Computed values

C4H12N4O6 (space group C2/c)
functional: r2SCAN+rVV10
mean Bader charge (C): 0.29 e
mean Bader charge (H): 0.23 e
mean Bader charge (O): -0.58 e
mean Bader charge (N): -0.12 e

MgCeS3 (space group P21/m)
functional: r²SCAN
mean Bader charge (Ce): 1.97 e
mean Bader charge (Mg): 1.70 e
mean Bader charge (S): -1.22 e

InPd8Ge2 (space group Immm)
functional: r²SCAN
mean Bader charge (Pd): -0.22 e
mean Bader charge (In): 0.84 e
mean Bader charge (Ge): 0.48 e

SrLiN (space group P42/mmc)
functional: r²SCAN
mean Bader charge (Li): 0.84 e
mean Bader charge (Sr): 1.36 e
mean Bader charge (N): -2.20 e

Rb2SnCl4F2 (space group C2/m)
functional: r2SCAN+rVV10
mean Bader charge (Rb): 0.89 e
mean Bader charge (Sn): 2.41 e
mean Bader charge (Cl): -0.66 e
mean Bader charge (F): -0.77 e

ZrAgKSe3 (space group Cmcm)
functional: r2SCAN+rVV10
mean Bader charge (K): 0.82 e
mean Bader charge (Ag): 0.14 e
mean Bader charge (Zr): 2.05 e
mean Bader charge (Se): -1.00 e

cementite-type Pd3Si
functional: r²SCAN
mean Bader charge (Pd): -0.35 e
mean Bader charge (Si): 1.05 e

AlZnAu4Sc2 (space group R-3m)
functional: r²SCAN
mean Bader charge (Sc): 1.67 e
mean Bader charge (Au): -1.30 e
mean Bader charge (Zn): 0.36 e
mean Bader charge (Al): 1.52 e

Sn4PtY2 (space group Amm2)
functional: r²SCAN
mean Bader charge (Y): 1.67 e
mean Bader charge (Pt): -1.59 e
mean Bader charge (Sn): -0.44 e

Ga4ZnAg3Sr2 (space group P-4m2)
functional: r²SCAN
mean Bader charge (Sr): 1.40 e
mean Bader charge (Ag): -0.69 e
mean Bader charge (Zn): -0.17 e
mean Bader charge (Ga): -0.14 e

NdRbS2 (space group R-3m)
functional: r2SCAN+rVV10
mean Bader charge (Rb): 0.80 e
mean Bader charge (Nd): 1.96 e
mean Bader charge (S): -1.38 e

Sr3SnS4 (space group Pmm2)
functional: r2SCAN+rVV10
mean Bader charge (Sr): 1.52 e
mean Bader charge (Sn): 1.00 e
mean Bader charge (S): -1.39 e